{"compound": "CdSnBiSb", "space_group": "Cm", "method": "hybrid DFT (HSE06)", "calculated E_gap [eV]": 0.00}
{"compound": "VWAl", "space_group": "I4mm", "method": "r2SCAN+SOC", "volume [Å^3/atom]": 14.7}
{"compound": "LiCdInSe3", "space_group": "Cm", "method": "MACE-MPA-0 (machine-learned potential)", "ΔE_f [eV per atom]": -0.80}
{"compound": "trigonal ordered Ga0.5Al0.5Te0.5S0.5", "space_group": "P3m1", "system": "biaxial ε_∥ = -2.4%, (0001) plane", "method": "r2SCAN+rVV10", "volume [Å^3/atom]": 25.3}
{"compound": "tetragonal GaIrCu2", "space_group": "P4/mmm", "method": "DFT (r2SCAN)", "calculated E_gap [eV]": 0.00}
{"compound": "monoclinic CuPdO2", "space_group": "C2/m", "method": "DFT (r2SCAN)", "average distance from the Cu site to its 2 nearest neighbors [Å]": 1.829}
{"compound": "monoclinic ordered CsAcSe0.5S1.5", "space_group": "Pm", "system": "uniaxial strain ε = +0.8% along [100]", "method": "DD-RSH-CAM", "calculated direct gap E_g,dir [eV]": 4.268}
{"compound": "tetragonal Ni2LaP2", "space_group": "I4/mmm", "system": "under 6 GPa", "method": "DFT-PBEsol", "wavenumber of the lowest-lying optical phonon at the Brillouin zone centre (negative if imaginary) [1/cm]": 111.1}
{"compound": "rhombohedral Au2SiSb", "space_group": "R-3m", "system": "in the Au2GeSb lattice", "method": "DFT (r2SCAN)", "density of states N(E) averaged over approximately E_F ± 0.2 eV [states/eV per atom]": 0.409, "mean carrier speed at the Fermi energy [10⁵ m/s]": 10.67, "unscreened plasma energy averaged over polarisation directions [eV]": 8.410, "intraband plasma energy for polarisation parallel to the basal plane [eV]": 8.678, "c-axis unscreened plasma energy [eV]": 7.846, "ρ_0λ averaged over transport directions [10⁻¹⁶ Ω m²]": 8.657}
{"compound": "tetragonal Cu4IrRh", "space_group": "P4/mmm", "method": "DFT-PBEsol", "density of states N(E) averaged over approximately E_F ± 0.2 eV [states/eV per atom]": 0.981, "isotropic shear modulus μ (Hill approximation) [GPa]": 66.68, "Hill Young's modulus E_H [GPa]": 181.1, "second-order elastic constant C11 [GPa]": 299.6, "second-order elastic constant C12 [GPa]": 170.5, "second-order elastic constant C13 [GPa]": 195.4}
{"compound": "orthorhombic ordered Ga0.6Al0.4As0.2Sb0.8", "space_group": "Imm2", "system": "uniaxial strain ε = +1.5% along [010]", "method": "DFT (r2SCAN)", "wavenumber of the lowest-lying optical phonon at the Brillouin zone centre (negative if imaginary) [1/cm]": 49.13}
{"compound": "monoclinic Gd2BaO3", "space_group": "C2/m", "method": "DFT-PBEsol", "density of states N(E) averaged over approximately E_F ± 0.4 eV [states/eV per atom]": 0.671, "isotropic shear modulus μ (Hill approximation) [GPa]": 73.37, "Hill Young's modulus E_H [GPa]": 182.2, "largest local magnetic moment (spin contribution) [Bohr magnetons]": 6.726, "Poisson's ratio (Voigt–Reuss–Hill average)": 0.241, "v_L (polycrystal) [km s⁻¹]": 4.965}